Simulation summary

Boltzmann equation in r²SCAN run on LiReN2 [P63/mmc], temperature: 300 finished: isotropic average of the lattice thermal conductivity tensor at 300 K (Boltzmann transport, r2SCAN meta-GGA) = 54.96 W m⁻¹ K⁻¹, relative coherence contribution to the lattice thermal conductivity at 300 K (BTE, r2SCAN) = 0.0 %
Boltzmann equation in r²SCAN run on CaPbO3 [Cmcm], temperature: 300 finished: isotropic average of the lattice thermal conductivity tensor at 300 K (Boltzmann transport, r2SCAN meta-GGA) = 6.05 W m⁻¹ K⁻¹
Boltzmann equation in r²SCAN run on RbAl2TaO6 [R-3], temperature: 300 finished: isotropic average of the lattice thermal conductivity tensor at 300 K (Boltzmann transport, r2SCAN meta-GGA) = 3.90 W m⁻¹ K⁻¹
Boltzmann equation in r²SCAN+rVV10 run on RbAgCdS2 [P21/c], temperature: 300 finished: isotropic average of the lattice thermal conductivity tensor at 300 K (Boltzmann transport, r2SCAN meta-GGA) = 0.59 W m⁻¹ K⁻¹, worst-direction phonon thermal conductivity kph at 300 K (Boltzmann transport, r2SCAN) = 0.56 W m⁻¹ K⁻¹, ratio of maximum to minimum directional lattice thermal conductivity at 300 K from the Boltzmann transport equation with the r2SCAN functional = 1.10, average frequency-normalised phonon broadening at 300 K from r2SCAN including dispersion interactions = 5.6 %, relative coherence contribution to the lattice thermal conductivity at 300 K (dispersion-corrected r2SCAN) = 33 %
Boltzmann equation in r²SCAN run on ZrSn2O6 [Pnnm], temperature: 300, grain: 20 finished: isotropic average of the lattice thermal conductivity tensor at 300 K (Boltzmann transport, r2SCAN meta-GGA) = 26.54 W m⁻¹ K⁻¹, worst-direction phonon thermal conductivity kph at 300 K (Boltzmann transport, r2SCAN) = 19.55 W m⁻¹ K⁻¹, ratio of maximum to minimum directional lattice thermal conductivity at 300 K from the Boltzmann transport equation with the r2SCAN functional = 1.89, mean relative phonon linewidth at 300 K (BTE, r2SCAN) = 1.1 %, relative coherence contribution to the lattice thermal conductivity at 300 K (BTE, r2SCAN) = 4 %, κL (r2SCAN, T = 300 K, grain size 20 nm) = 8.5 W m⁻¹ K⁻¹
Boltzmann equation in r²SCAN run on Sc6WO12 [R-3] finished: isotropic average of the lattice thermal conductivity tensor at 300 K (Boltzmann transport, r2SCAN meta-GGA) = 5.99 W m⁻¹ K⁻¹
Boltzmann equation in r²SCAN run on NaBeSb [P63/mmc], temperature: 300, grain: 50 finished: isotropic average of the lattice thermal conductivity tensor at 300 K (Boltzmann transport, r2SCAN meta-GGA) = 6.73 W m⁻¹ K⁻¹, κL (r2SCAN, T = 300 K, grain size 50 nm) = 3.9 W m⁻¹ K⁻¹
Boltzmann equation in r²SCAN+rVV10 run on CaY2CBr4 [P-3m1], temperature: 300 finished: isotropic average of the lattice thermal conductivity tensor at 300 K (Boltzmann transport, r2SCAN meta-GGA) = 3.51 W m⁻¹ K⁻¹, worst-direction phonon thermal conductivity kph at 300 K (Boltzmann transport, r2SCAN) = 0.51 W m⁻¹ K⁻¹, ratio of maximum to minimum directional lattice thermal conductivity at 300 K from the Boltzmann transport equation with the r2SCAN functional = 9.79, mean relative phonon linewidth at 300 K (BTE, r2SCAN) = 2.1 %, relative coherence contribution to the lattice thermal conductivity at 300 K (BTE, r2SCAN) = 3 %
Boltzmann equation in r²SCAN run on BaCuSi2P3 [P21/m] finished: isotropic average of the lattice thermal conductivity tensor at 300 K (Boltzmann transport, r2SCAN meta-GGA) = 1.72 W m⁻¹ K⁻¹
Boltzmann equation in r²SCAN run on AlRhO3 [R3m], temperature: 300, grain: 20 finished: isotropic average of the lattice thermal conductivity tensor at 300 K (Boltzmann transport, r2SCAN meta-GGA) = 90.39 W m⁻¹ K⁻¹, κL (r2SCAN, T = 300 K, grain size 20 nm) = 18.0 W m⁻¹ K⁻¹
Boltzmann equation in r²SCAN run on ThSiO4 [I41/amd], temperature: 300 finished: isotropic average of the lattice thermal conductivity tensor at 300 K (Boltzmann transport, r2SCAN meta-GGA) = 15.33 W m⁻¹ K⁻¹, lattice thermal conductivity along the least conductive direction at 300 K (r2SCAN) = 14.12 W m⁻¹ K⁻¹, lattice thermal conductivity anisotropy κ_max/κ_min at 300 K (r2SCAN) = 1.3, mode-averaged phonon linewidth normalized by frequency at 300 K with the r2SCAN meta-GGA = 0.9 %, relative coherence contribution to the lattice thermal conductivity at 300 K (BTE, r2SCAN) = 2 %
Boltzmann equation in r²SCAN run on RbZnP [P63/mmc], temperature: 300 finished: isotropic average of the lattice thermal conductivity tensor at 300 K (Boltzmann transport, r2SCAN meta-GGA) = 4.07 W m⁻¹ K⁻¹
Boltzmann equation in r²SCAN run on YAgO2 [R-3m], temperature: 300, grain: 20 finished: isotropic average of the lattice thermal conductivity tensor at 300 K (Boltzmann transport, r2SCAN meta-GGA) = 15.69 W m⁻¹ K⁻¹, worst-direction phonon thermal conductivity kph at 300 K (Boltzmann transport, r2SCAN) = 13.47 W m⁻¹ K⁻¹, ratio of maximum to minimum directional lattice thermal conductivity at 300 K from the Boltzmann transport equation with the r2SCAN functional = 1.50, mean relative phonon linewidth at 300 K (BTE, r2SCAN) = 2.2 %, relative coherence contribution to the lattice thermal conductivity at 300 K (BTE, r2SCAN) = 1 %, κL (r2SCAN, T = 300 K, grain size 20 nm) = 5.4 W m⁻¹ K⁻¹
Boltzmann equation in r²SCAN run on AlN finished: isotropic average of the lattice thermal conductivity tensor at 300 K (Boltzmann transport, r2SCAN meta-GGA) = 337.08 W m⁻¹ K⁻¹ [observed: thermal conductivity = 2.5 W/(cm K) (single crystal, 300 K, grown by sublimation)]
Boltzmann equation in r²SCAN run on NaTaW2S6 [P-62m], temperature: 300 finished: isotropic average of the lattice thermal conductivity tensor at 300 K (Boltzmann transport, r2SCAN meta-GGA) = 13.03 W m⁻¹ K⁻¹